Computed values

Crystal, Space group, System, Functional, Result
Ti6Ru8Sb3, P3m1, -, DFT-r2SCAN, shear modulus 102 GPa; modulus of elasticity 262 GPa
Ba2Lu2Se5, #36, (010) surface, DFT-r2SCAN, VBM depth below vacuum 5.3 eV
CSbSc3, #221, (100) surface, r²SCAN+rVV10, surface energy σ 1.3 J/m²
BiPt63, #225, -, DFT-r2SCAN, theoretical band gap Eg 0.0 eV